ordered Hf0.25Zr0.75N (Pm-3m, no. 221), (210)-oriented surface, terminated by half a plane of Zr2N2, with HfZrN2 beneath | r2SCAN meta-GGA | mean surface energy 2.36 J/m² | mean tensile surface stress averaged over directions 2.0 N/m
ZrNiAl-type LaPtSn, (0001)-oriented surface, Pt2Sn3-terminated, with La3Pt beneath and, on the other side, La3Pt-terminated, with Pt2Sn3 beneath | r2SCAN meta-GGA | mean surface energy 1.37 J/m² | mean tensile surface stress averaged over directions 1.5 N/m
La6Mg23Sb (Fm-3m), (111) surface, ending in Mg over 4 Mg and, on the other side, ending in 3 Mg over 3 La | r2SCAN meta-GGA | mean surface energy 1.01 J/m² | mean tensile surface stress averaged over directions 0.0 N/m
Sc3Zn5 (I4/mmm), (101) surface, ending in Sc over Zn and Sc and, on the other side, ending in Zn over Sc | r2SCAN meta-GGA | mean surface energy 1.52 J/m² | mean tensile surface stress averaged over directions 1.8 N/m
AgCr8Mn3S16 (R3m, no. 160), (10-11)-oriented surface, S-terminated, with S, Mn, 2 Cr (out of 3 Cr) and Ag beneath and, on the other side, terminated by Cr (out of 3 Cr), with 2 S beneath | r2SCAN meta-GGA | mean surface energy 0.87 J/m² | mean tensile surface stress averaged over directions 0.2 N/m
CaIr3Si7 (R-3c), (11-23) surface, ending in Si over Ca and, on the other side, ending in Si over 2 Si | r2SCAN meta-GGA | mean surface energy 1.51 J/m² | mean tensile surface stress averaged over directions 1.9 N/m
Ag2AuS4Si (I-42m, no. 121), (101)-oriented surface, terminated by half a plane of Au, with S beneath | r2SCAN meta-GGA | mean surface energy 0.22 J/m² | mean tensile surface stress averaged over directions -0.1 N/m
molybdenum dinitride (MoN2) (P-6m2, no. 187), (10-12)-oriented surface, N-terminated, with MoN beneath and, on the other side, MoN-terminated, with N beneath | r2SCAN meta-GGA | mean surface energy 2.48 J/m² | mean tensile surface stress averaged over directions 0.2 N/m
Al2Cu2SeTe3 (C2, no. 5), (001)-oriented surface, Te-terminated, with Al beneath and, on the other side, Cu-terminated, with Te beneath | r2SCAN+rVV10 | mean surface energy 0.57 J/m² | mean tensile surface stress averaged over directions 0.3 N/m
NTi3Zn3 (Fd-3m, no. 227), (100)-oriented surface, terminated by 4 Ti, with Ti beneath and, on the other side, Ti-terminated, with 2 Zn beneath | r2SCAN meta-GGA | mean surface energy 2.15 J/m² | mean tensile surface stress averaged over directions 0.9 N/m
C14 Be2W (P6_3/mmc, no. 194), (10-10)-oriented surface, terminated by 2 Be, with 2 Be and W2Be beneath and, on the other side, terminated by 2 Be, with W2Be beneath | r2SCAN meta-GGA | mean surface energy 3.51 J/m² | mean tensile surface stress averaged over directions 2.4 N/m
Al4FeMn (P4/mmm, no. 123), (100)-oriented surface, FeAl2-terminated, with MnAl2 beneath and, on the other side, MnAl2-terminated, with FeAl2 beneath | r2SCAN meta-GGA | mean surface energy 1.98 J/m² | mean tensile surface stress averaged over directions 2.1 N/m